{"compound": "vacancy on the Ge site near the interface of HfO2/SiO2 on Si0.5Ge0.5(001) pseudomorphic to Si", "system": "Si0.5Ge0.5 side of interface 1 (upper (001) face, against SiO2), 1.7 Å deep, coordinated by 4 Si", "method": "DFT-r2SCAN", "remark": "one site in one model; one charge is only metastable; a nearby site is lower; a lower state of another sort isn't counted; includes a wider rearrangement of the stack; not converged with the cell's size; the same calculation in HSE06 missed its lab check", "(-1/-2) charge transition level above the VBM of Si0.5Ge0.5 [eV]": 0.47}
{"compound": "Si vacancy with added 3 H near the interface of pseudomorphic Si0.5Ge0.5 on Si(001)", "system": "at a depth of 3.4 Å in the Si from interface 1", "method": "DFT-r2SCAN", "remark": "one site in one model; the same calculation in HSE06 missed its lab check", "(0/-1) charge transition level above the VBM of Si0.5Ge0.5 [eV]": 0.24}
{"compound": "a Ge dangling bond (backed by two Si and one Ge) with added NH2 near the interface of SiO2 on relaxed Si0.5Ge0.5(001)", "system": "0.9 Å into the Si0.5Ge0.5 from interface 1", "method": "HISS", "remark": "one site in one model; a lower structure may be missing; the passivant also bonds to other atoms; its rebonding leaves an atom further out short of a bond; the same calculation in HSE06 missed its lab check", "(+1/0) charge transition level above the VBM of Si0.5Ge0.5 [eV]": 0.08}